Simulation summary

Within r²SCAN+rVV10, non-polar orthorhombic (Pbcn) Hf0.5Zr0.5O2 with Al on 6.25% of the cation sites and Ta on 6.25% of the cation sites (clamped to the polar phase's (001) plane at 0% biaxial strain, in its own lowest orientation, one quasi-random Hf14Zr14Al2Ta2O64 cell) is found to have an effective coordination number of Ta of 5.8, a mean bond length of Ta of 1.992 Å, an effective coordination number of O of 2.9 and a mean bond length of O of 2.081 Å.